PBE0-D3(BJ) gives gaseous NbF4(OH) a shortest Nb-F distance, centre to ligand of 1.842 Å, a maximum Nb-F distance between the central atom and its ligands of 1.878 Å, a Nb-O bond distance, center to ligand of 1.862 Å, an IAO charge on the central Nb of 2.14 e and a q(Nb) of the central atom from Bader analysis of 3.08 e.